DFT results

* Al2SiS in I-42d: revTPSS hole eff. mass (directional harmonic avg.) 0.603 m_0
* Mg2BaCs2S4 in C2/m: DFT-r2SCAN (remark: doubtful) hole eff. mass (directional harmonic avg.) 1.273 m_0
* SiTiN2O in I4mm: TASK hole eff. mass (directional harmonic avg.) 0.688 m_0
* Al4PAs2Sb in P-42m: DFT (LDA) hole eff. mass (directional harmonic avg.) 0.246 m_0, polycrystalline shear modulus in the Voigt-Reuss-Hill approximation 39.08 GPa, isotropic Young's modulus in the Voigt–Reuss–Hill (VRH) scheme 99.51 GPa, C11 108.6 GPa, C12 55.16 GPa
* ZrSiC2 in P63mc: vdW-DF2 hole eff. mass (directional harmonic avg.) 0.906 m_0, polycrystalline shear modulus in the Voigt-Reuss-Hill approximation 47.42 GPa, isotropic Young's modulus in the Voigt–Reuss–Hill (VRH) scheme 127.4 GPa, C11 228.2 GPa, C12 79.85 GPa
* Ga2InP2As in Imm2: DFT-r2SCAN hole eff. mass (directional harmonic avg.) 0.187 m_0
* AgCdI3 in C2/m: DFT-PBEsol (remark: doubtful) hole eff. mass (directional harmonic avg.) 1.279 m_0
* ZrBa6Se8 in Fm-3m: optB88-vdW hole eff. mass (directional harmonic avg.) 0.582 m_0
* AuAgBaSiSe4 in C2: DFT-PBEsol hole eff. mass (directional harmonic avg.) 0.336 m_0, polycrystalline shear modulus in the Voigt-Reuss-Hill approximation 11.84 GPa, isotropic Young's modulus in the Voigt–Reuss–Hill (VRH) scheme 32.03 GPa, frequency of the highest optical mode at Γ in the computed cell 411.1 1/cm, enthalpy of mixing ΔH_mix from the I222 end members BaAu2SiSe4 and BaAg2SiSe4 1.415 meV/atom, VRH Poisson's ratio 0.352
* Cs6OPo2 in P-3m1: rev-vdW-DF2 (remark: doubtful) hole eff. mass (directional harmonic avg.) 1.052 m_0
* Al2Sc5N7 in R-3m: DFT-r2SCAN hole eff. mass (directional harmonic avg.) 0.435 m_0
* ZnCdMg2S4 in R3m: r2SCAN+D3(BJ) hole eff. mass (directional harmonic avg.) 1.188 m_0
* Rb3Ag3Sb2 in R-3m: PBEsol+D3 hole eff. mass (directional harmonic avg.) 0.678 m_0
* Mg2CaNP in P4/mmm: mTASK hole eff. mass (directional harmonic avg.) 0.310 m_0, median of the energy distribution of optical transitions 5.761 eV
* Hg4Mg2SeS5 in Cm: SOGGA hole eff. mass (directional harmonic avg.) 0.202 m_0, enthalpy of mixing ΔH_mix from the Imm2 end members MgHg2S3 and MgHg2Se3 7.374 meV/atom
* Ga5P3Se3 in Pmm2: SCAN+rVV10 hole eff. mass (directional harmonic avg.) 0.577 m_0
* CsPSO2 in Immm: DFT (LDA) hole eff. mass (directional harmonic avg.) 1.739 m_0, frequency of the highest optical mode at Γ in the computed cell 1226 1/cm
* RuSr2H6 in Fm-3m: DFT (LDA) (remark: doubtful) hole eff. mass (directional harmonic avg.) 5.451 m_0
* AgLaBaS3 in Cmcm: DFT-r2SCAN hole eff. mass (directional harmonic avg.) 0.670 m_0
* SrCaMgAsBi in Cmc21: DFT (LDA) hole eff. mass (directional harmonic avg.) 0.283 m_0
* double perovskite MgBa2TeO6: DFT (LDA) (remark: doubtful) hole eff. mass (directional harmonic avg.) 1.157 m_0
* NaCsH2 in R3m: PBEsol+D4 hole eff. mass (directional harmonic avg.) 0.767 m_0, polycrystalline shear modulus in the Voigt-Reuss-Hill approximation 8.03 GPa, isotropic Young's modulus in the Voigt–Reuss–Hill (VRH) scheme 20.34 GPa, C11 25.95 GPa, C12 10.51 GPa
* CdBeSi2As4 in I-4: TASK hole eff. mass (directional harmonic avg.) 0.245 m_0
* Y4Te3Se4 in C2/m: DFT (LDA) (remark: doubtful) hole eff. mass (directional harmonic avg.) 0.309 m_0